Computed values

crystal  symmetry  system  method  result
ordered Sn$_{0.5}$Ge$_{0.5}$O$_2$  I$\bar{4}$m2  at 20 gigapascals  r2SCAN  calculated smallest direct gap 3.740 eV
Tl$_2$In$_3$Cl$_2$Br$_3$  Cm  -  DD-r2SCANH  calculated band gap 2.75 eV
YAgO$_2$  P6$_3$/mmc  -  SOGGA11-X  calculated smallest direct gap 6.458 eV
AgSeF6  Fm-3m  on the lattice of AgTeF6  LDA+SOC  density of states within about 0.2 eV of the Fermi level 0.200 states/eV per atom
Be$_3$Cd$_3$Se$_2$Te$_4$  P3m1  -  PET-MAD-S 1.6 (machine-learned potential)  volume 26.8 Å³/atom
V8NiPd2Pt  C2/m  -  vdW-DF2  density of states within about 0.4 eV of the Fermi level 1.186 states/eV per atom; energy of mixing from V4NiPd and V4PdPt in the Cmmm structure 4.083 meV/atom
Ag$_2$GeTe$_2$S  Cmc2$_1$  at 2 gigapascals  HSE06  calculated band gap 0.78 eV
ordered Mg$_{0.25}$Hg$_{0.25}$Zn$_{0.5}$S  I$\bar{4}$2m  -  PET-OMat-S+D3(BJ) (machine-learned potential)  formation energy -0.85 eV/atom